Simulation summary

Ge2SiS6 in C2/c
functional: r2SCAN+rVV10
cell volume per atom: 23.5 Å^3/atom

AgBi3Ta12O36 in P1
functional: HSE06
computed energy gap: 0.99 eV

Zr6RuSb2 in P-62m
functional: r²SCAN
crystal elongation from the Wulff construction: 1.06
Wulff shape flatness: 1
surface area fraction of the dominant form on the equilibrium crystal shape: 45 %
area-averaged γ of the equilibrium crystal shape (ECS): 1.547 J/m^2
formation energy of a 5 nm nanoparticle: -0.395 eV per atom
sphericity (Wulff construction): 0.96

Fe3Al2Si4 in Cmcm
functional: r²SCAN
K_0: 191 GPa